Computed values

ordered Pd₂In₀.₅Ga₂.₅ (space group Cm, monoclinic), [010]–[100] shear strain: +2.25%
functional: vdW-DF
average DOS within approximately ±0.2 eV of the Fermi level: 0.287 states/eV per atom

Au₂Li (space group Fd-3m, cubic)
functional: DFT (PBEsol)
average DOS within approximately ±0.2 eV of the Fermi level: 0.255 states/eV per atom

Np (space group P4/nmm, tetragonal), +3% (001) biaxial strain
functional: hybrid DFT (HSE06)
average DOS within approximately ±0.2 eV of the Fermi level: 1.364 states/eV per atom
⟨vF⟩: 2.655 10⁵ m/s
E(ε) − E(0): 63.49 meV atom⁻¹
avg. in-plane stress (+ = tension): 16.68 GPa

IrAl2 (space group Fm-3m), +2% uniaxial strain along [111], other dimensions held
functional: hybrid DFT (HSE06)
average DOS within approximately ±0.2 eV of the Fermi level: 0.360 states/eV per atom
⟨vF⟩: 10.04 10⁵ m/s

ordered Cr₂Al₀.₅Ga₀.₅ (space group Cmmm, orthorhombic)
functional: DFT (PBEsol)
average DOS within approximately ±0.2 eV of the Fermi level: 0.852 states/eV per atom

Ti4CrN4 (space group I4/m), +1.2% biaxial strain in the (001) plane
functional: DFT (PBEsol)
average DOS within approximately ±0.2 eV of the Fermi level: 0.372 states/eV per atom
spin polarization near the Fermi level: -25.66 %
maximum site-projected spin moment: 0.581 Bohr magnetons
E(ε) − E(0): 5.271 meV atom⁻¹
avg. in-plane stress (+ = tension): 6.805 GPa

Co2ZrSi2 (space group I4/mmm), +3% biaxial strain in the (100) plane
functional: WC
average DOS within approximately ±0.2 eV of the Fermi level: 0.534 states/eV per atom

HfGe₂ (space group P6/mmm, hexagonal)
functional: DFT (r2SCAN)
average DOS within approximately ±0.2 eV of the Fermi level: 0.486 states/eV per atom
⟨vF⟩: 7.686 10⁵ m/s
relative energy E_rel (reference: Cmcm structure): 588.6 meV atom⁻¹